Simulation summary

| compound | space group | system | functional | result |
|---|---|---|---|---|
| MgAl2O4 spinel | Fd-3m | iridium-on-magnesium substitution (IrMg) | r²SCAN | d_NN(Ir–O) at q = +3 1.86 Å; iridium displacement from the lattice site in the +3 charge state 0.10 Å; d_NN(Ir–O) at q = +2 1.93 Å; iridium displacement from the lattice site in the +2 charge state 0.17 Å; d_NN(Ir–O) at q = +1 1.96 Å; iridium displacement from the lattice site in the +1 charge state 0.17 Å |
| zeta-Nb2O5 | - | iridium-on-niobium substitution (IrNb) | DD-RSH-CAM | d_NN(Ir–O) at q = 0 1.76 Å; iridium displacement from the lattice site in the 0 charge state 0.20 Å; d_NN(Ir–O) at q = -1 1.89 Å; iridium displacement from the lattice site in the -1 charge state 0.21 Å; d_NN(Ir–O) at q = -2 1.96 Å; iridium displacement from the lattice site in the -2 charge state 0.24 Å |